We ran PBEsol on orthorhombic InGaTlSb3 (Imm2) and found that its computed band gap is 0.00 eV.
When InGaAl2O6 (R3) (+1.6% uniaxial strain along [0001], other dimensions held) is calculated with HSE06@PBE, the computed smallest direct gap is 4.563 eV.
When trigonal WRe3S2Se6 (P3m1) is calculated with PBE+rVV10L (remark: doubtful), the density of states within about 0.4 eV of the Fermi level is 0.701 states/eV per atom.
When Sr2TiRuO6 (I4/m) (+2.4% biaxial strain in the (001) plane) is calculated with PBEsol, the density of states within about 0.2 eV of the Fermi level is 0.329 states/eV per atom, the spin polarisation near the Fermi level is -44.25 % and the largest spin moment on one atom is 1.202 μB.
When Ta5MoC3N3 (P3m1) is calculated with revPBE, the density of states within about 0.4 eV of the Fermi level is 0.348 states/eV per atom.
We ran PBEsol on tetragonal ordered Hf0.75Zr0.25O2 (P-4m2) (at 6 GPa) and found that its hole mass (harmonic mean over directions) is 1.112 m_e.
We ran LAK on alpha-sodium molybdate (-0.5% strain applied along the [001] axis) and found that its energy relative to the unstrained cell is 0.099 meV/atom and its uniaxial stress, positive in tension is -0.598 GPa.
We ran HSE06 on α-cesium lead bromide (at 2 GPa) and found that its computed smallest direct gap is 1.977 eV.
We ran PET-OMAD-S (machine-learned potential) on tetragonal ordered Al0.5In0.5N (P4/mmm) and found that its lowest optical phonon at the zone centre (negative if imaginary) is -104.0 cm⁻¹.
We ran PBE+D2 on trigonal ordered MoS1.5Se0.5 (P3m1) (-1% strain applied along the [0001] axis) and found that its computed smallest direct gap is 1.304 eV.
When rhombohedral NaHgAs3O6 (R3) is calculated with LDA (remark: doubtful), the mean electron mass is 1.03 electron masses.
We ran EAM (force field) on hcp zirconium ((10-10) in-plane biaxial strain of +2%) (remark: without LO-TO splitting) and found that its top optical phonon is 182 cm⁻¹.